Within DFT-r2SCAN, CuGeAsTe (R3m) (remark: without scattering by electrons; metallic, and in good metals electrons carry most of the heat; the lattice part leaves out scattering by electrons, so may be too high) is found to have an electronic thermal conductivity LσT at 300 K (Wiedemann–Franz) of 15.00 W/(m·K), a κ_L along a at 300 K (BTE, r2SCAN) of 12.96 W/(m·K), a lattice thermal conductivity along the b axis at 300 K (BTE, r2SCAN) of 12.96 W/(m·K), a c-axis phonon thermal conductivity κ_ph at T = 300 K (Boltzmann transport equation, r²SCAN meta-GGA) of 12.30 W/(m·K), an average lattice thermal conductivity κ_L at 300 K without isotope scattering (Boltzmann transport equation, r2SCAN) of 13.10 W/(m·K) and a maximum directional lattice thermal conductivity at 300 K from the Boltzmann transport equation with r2SCAN of 12.96 W/(m·K).
Within Boltzmann equation in PET-MAD, on a structure that the potential relaxed and DFT didn't, Ca2PF (Pnma) (temperature: 300, grain: 20) is found to have an orientationally averaged lattice thermal conductivity κ_lat with grain-boundary scattering (d = 20 nm, T = 300 K, ML potential, BTE) of 2.31 W/(m·K).
MoTaCa2O6 (P2_1/c) was studied in derived from Berry phases for the Born charges (r²SCAN+U), where its largest principal Born effective charge of Mo equals 3.73 e.
BiSnLa (Cmcm) was studied in vdW-DF-cx, where its ΔH_f equals -0.78 eV atom⁻¹.